We ran optB88-vdW on orthorhombic Li2HgSiSe2Te2 (Fmm2, no. 42) (sheared by +1.2% between the [010] and [100] axes) and found that its calculated band gap E_g is 0.5 eV.

We ran DFT-PBEsol on monoclinic CsVTe2 (cesium vanadium telluride) (C2/c, no. 15) and found that its N(E) within ~0.4 eV of E_F is 0.711 states/eV per atom, its spin polarization near the Fermi level is -1.01 % and its maximum site-projected spin moment is 0.553 μB.

When In4AlN5 (I-4m2) is calculated with DFT-PBEsol, the Hill shear modulus is 61.15 GPa, the E_Hill is 161.1 GPa, the single-crystal elastic constant C11 is 249.7 GPa, the single-crystal elastic constant C12 is 66.99 GPa, the single-crystal elastic constant C13 is 124.8 GPa and the single-crystal elastic constant C33 is 188.9 GPa.

When In2GaAl3P6 (C222) is calculated with DFT (LDA), the calculated band gap E_g is 1.5 eV.